Computed values

Within DFT-r2SCAN, Na3In2GaO6 [C2/m] is found to have a ⟨d⟩ from the Na site to its 2 NNs of 2.461 Å.